Computed values

- orthorhombic B4Cr2MgV (Pmmm, no. 47): PBEsol K0 199 GPa
- tetragonal NNbTa (P4/nmm, no. 129): PBEsol K0 276 GPa